Q: What does r²SCAN+rVV10 give for C$_{34}$H$_{20}$F$_4$O$_2$ (P$\bar{1}$, triclinic)?
A: The average Bader volume per C atom is 10.2 Å^3, the average Bader volume per H atom is 6.3 Å^3, the average Bader volume per O atom is 12.1 Å^3 and the average Bader volume per F atom is 16.1 Å^3.

Q: What does r²SCAN+rVV10 give for Fr$_2$CoS$_2$ (Ibam, orthorhombic)?
A: The total magnetic moment per atom is 0.00 μB/atom.